DFT results

PET-MAD-S 1.6 (machine-learned potential) gives YSc2GaN4 in P4/mmm a mean atomic volume of 11.9 Å^3/atom.
PBEsol predicts that ordered Sn₀.₂₅Si₀.₂₅Ge₀.₅ in R3m (-0.5% (10-10) biaxial strain) has a mean atomic volume of 24.6 Å^3/atom.
PET-OMat-S (machine-learned potential) gives CdSnTe₃ in R3m (uniaxial strain ∥ [1-100]: +1.5%) a mean atomic volume of 30.9 Å^3/atom.
PBE gives FePtSb in P-62m (under 6 GPa) a mean atomic volume of 16.3 Å^3/atom.